| Crystal | Case | Method | Remark | Thermodynamic threshold (T = 0 K) [eV] |
|---|---|---|---|---|
| dissociative attachment of a free electron to GeH₂(PH₃) (gas phase, products GeH(PH₃)⁻ and H) | - | CCSD(T)//ωB97X-D3(BJ) | not checked against measurements; a ground state's spin is unsure | 2.29 |
| dissociative attachment of a free electron to NbCl₅(CO) (gas phase, products NbCl₄(CO)⁻ and Cl) | - | PBE0-D3(BJ)//ωB97X-D3(BJ) | not checked against measurements | -0.25 |
| the gas-phase dissociative ionization e⁻ + PH2Cl → PHCl + H⁺ + 2 e⁻ | - | CCSD(T)//ωB97X-D3(BJ) | not checked against measurements | 16.86 |
| electron-impact fragmentation of SiH₂FBr gas into the cation SiHFBr⁺ and the atomic anion H⁻ | - | CCSD(T)//ωB97X-D3(BJ) | not checked against measurements | 11.14 |
| the gas-phase dissociative ionization e⁻ + Ge2H4 → GeH2GeH + H⁺ + 2 e⁻ | parent molecule: digermene | r2SCAN-D4//ωB97X-D3(BJ) | not checked against measurements | 16.40 |
| process Mo(OAc)₂(g) + e⁻ → Mo(OAc)(g) + OAc⁺(g, rearranged) + 2e⁻ | - | B2GP-PLYP-D3(BJ)//ωB97X-D3(BJ) | not checked against measurements | 13.16 |
| dissociative electron capture by B₂(OH)₄ in the gas phase giving HOBB(OH)₂ + OH⁻ | parent molecule: tetrahydroxydiboron | PBE0-D3(BJ)//ωB97X-D3(BJ) | not checked against measurements | 4.55 |
| the gas-phase dissociative ionization e⁻ + TiCl2Br → TiCl2 + Br⁺ + 2 e⁻ | - | ωB97M-V//ωB97X-D3(BJ) | not checked against measurements | 15.34 |
| electron-impact fragmentation of RhI₂ gas into the cation RhI⁺ and the atomic anion I⁻ | - | B2GP-PLYP-D3(BJ)//ωB97X-D3(BJ) | not checked against measurements; a ground state's spin is unsure | 7.22 |
| ionizing electron–Mo(CO)₅(PF₃) collision producing Mo(CO)₄(PF₃) + CO⁺ + 2e in the gas phase | - | r2SCAN-D4//ωB97X-D3(BJ) | not checked against measurements | 15.62 |
| gas-phase dissociative electron attachment e⁻ + AsH2(SMe) → AsH2 + SMe⁻ | - | PBE0-D3(BJ)//ωB97X-D3(BJ) | not checked against measurements | 0.75 |
| electron-impact production of Cl⁺ from gaseous IrCl with neutral Ir and 2 free electrons in the final state | - | r2SCAN-D4//ωB97X-D3(BJ) | not checked against measurements | 16.74 |
| the gas-phase dissociative electron attachment e⁻ + CHF2O → COF2 + H⁻ | parent molecule: difluoromethoxy radical | B2GP-PLYP-D3(BJ)//ωB97X-D3(BJ) | not checked against measurements | -0.40 |
| gas-phase ion-pair formation e⁻ + IrCp(NH3) → IrCp⁻ + NH3⁺ + e⁻ | - | PBE0-D3(BJ)//ωB97X-D3(BJ) | not checked against measurements | 10.52 |
| electron-impact fragmentation of BFI gas into the cation BI⁺ and the atomic anion F⁻ | - | B2GP-PLYP-D3(BJ)//ωB97X-D3(BJ) | not checked against measurements | 11.41 |
| gas-phase dissociative ionization e⁻ + RhCp(NH3) → Rh(NH3) + Cp⁺ + 2 e⁻ | - | PBE0-D3(BJ)//ωB97X-D3(BJ) | not checked against measurements | 11.61 |